When a (101)-oriented surface of RhPtGe4 [P4/mmm, tetragonal] is calculated with r2SCAN, the surface energy γ is 0.72 J/m². We ran r2SCAN on Ho5Zr3Ir2Al2 [F-43m] and found that its density is 9.10 g/cc, its decomposition energy (negative if stable) is 128 meV atom⁻¹ and its total DOS at the Fermi energy is 0.52 per eV per atom. When NbGe2 [Fddd, orthorhombic] is calculated with r2SCAN, the density is 8.08 g/cc, the cohesive energy of the solid is 5.02 eV per atom and the total DOS at the Fermi energy is 0.334 per eV per atom. As measured, NbGe2 (CrSi2 type, P6222) has a density of 8.2 g/cm³ (x-ray density). We ran r2SCAN on Al2V4O9 [P-3c1, trigonal] (remark: the magnetic order is undecided) and found that its net magnetic moment μ is 0.00 μB/atom. We ran r2SCAN+rVV10 on the (100) surface of PaO(BO3) [Pmma] and found that its surface energy γ is 0.86 J/m². When La3ErO6 [R-3] is calculated with HSE06 (remark: 4f levels left out), the computed band gap is 5.40 eV. When Al2C [P63/mmc, hexagonal] is calculated with HSE06 with spin-orbit coupling, the difference between the direct and fundamental band gaps (HSE06+SOC) is 0.78 eV and the decrease in the HSE06 bandgap on including SOC is 0.00 eV. We ran r2SCAN+rVV10 on Al2WN4 [I-4, tetragonal] and found that its volume per atom is 12.7 Å^3/atom. When Li8PbHg4Sn3Te16 [P-4m2] is calculated with HSE06, the computed band gap is 0.77 eV. We ran r2SCAN on a (01-1)-oriented surface of Bi12PdTa2WO28 [P1, triclinic] (remark: may be polar) and found that its surface energy γ is 0.66 J/m². We ran r2SCAN+rVV10 on TaV3Se8 [P-6m2, hexagonal] and found that its equilibrium crystal shape (ECS) elongation is 1, its particle flatness (Wulff model) is 4.33, its area fraction of the dominant facet family in the Wulff shape is 54 %, its area-averaged γ of the equilibrium crystal shape (ECS) is 0.39 J/m² and its formation energy of a 5 nm nanoparticle is -0.774 eV per atom. When Ti2PN [P63/mmc, hexagonal] is calculated with r2SCAN, the volume per atom is 12.1 Å^3/atom. We ran r2SCAN on Sr2Ta2O7 [Pnnm] and found that its net magnetic moment μ is 0.00 μB/atom. When a (011)-oriented surface of Ni5Be6 [Immm, orthorhombic] (non-spin-polarized) is calculated with r2SCAN, the surface energy γ is 2.29 J/m². We ran r2SCAN on the (10-10) surface of KBaScMoO6 [P63mc] and found that its surface energy γ is 0.55 J/m². When GdAg8Hg16Ga7S32 [P-42m, tetragonal] is calculated with r2SCAN (remark: the magnetic order is undecided), the largest local moment is 6.96 μ_B, the magnetization is 0.05 T and the energy change from FM to the most stable non-FM ordering is 0.0 meV per magnetic atom. We ran r2SCAN+rVV10 on Sr4Ta6O19 [I23] and found that its net magnetic moment μ is 0.00 μB/atom. When Hf2Zr6C7 [P4332, cubic] is calculated with r2SCAN, the density is 7.90 g/cc, the decomposition energy (negative if stable) is -2 meV atom⁻¹, the cohesive energy of the solid is 7.68 eV per atom and the total DOS at the Fermi energy is 0.26 per eV per atom. We ran r2SCAN on NiPtGeSi [Pmn21] and found that its formation energy per atom is -0.47 eV per atom. We ran derived from HSE06, and from the study of self-trapping (r2SCAN, with the carrier's self-interaction removed), with any spin-orbit correction on NdTa3O9 [P21/m, monoclinic] (remark: 4f levels left out) and found that its computed band gap (including any spin-orbit correction) minus the self-trapped hole level depth is 2.29 eV. When Cd2SiAs2Br2 [I-42d] is calculated with r2SCAN+rVV10, the net magnetic moment μ is 0.00 μB/atom. We ran r2SCAN on Li8Ti12B32I [R-3m, rhombohedral] and found that its shear modulus is 64 GPa and its Young's modulus E is 156 GPa. We ran r2SCAN+U on the (111) surface of MgMo2O4 [Fd-3m] and found that its surface energy γ is 1.84 J/m². We ran r2SCAN+U on Ba3PdV4(PO4)8 [P1, triclinic] and found that its computed band gap is 0.97 eV. When LiCdAlTe3 [C2221, orthorhombic] is calculated with HSE06, the computed band gap is 2.68 eV. When a (010)-oriented surface of SrLaZnNbO6 [P21, monoclinic] is calculated with r2SCAN, the surface energy γ is 1.17 J/m². When a (11-20)-oriented surface of LaMgPd [P-62m, hexagonal] is calculated with r2SCAN, the surface energy γ is 0.92 J/m². When ordered BeGe0.5Si0.5As2 [Pc, monoclinic] is calculated with r2SCAN+rVV10, the formation energy per atom is -0.26 eV per atom. When Cu2Al2Si3P4Se4 [P-4] is calculated with HSEsol, the computed band gap is 1.84 eV. We ran r2SCAN on La2TbAu2As4 [P4/nmm, tetragonal] (remark: 4f moments left out) and found that its net magnetic moment μ is 0.00 μB/atom. We ran HSE06 on α-HfW2O8 and found that its computed band gap is 5.46 eV. When GeSi2O6 [C2, monoclinic] is calculated with r2SCAN, the volume per atom is 12.9 Å^3/atom.